orthorhombic AgCNS (Pnnm), +2% uniaxial strain along [001], other dimensions held
functional: GW (G₀W₀@r2SCAN)
calculated smallest direct gap: 3.892 eV

Pb3HgTe4 (P-43m)
functional: HSE06
remark: doubtful: the gap is so narrow that the bands may be crossed or inverted
calculated smallest direct gap: 1.328 eV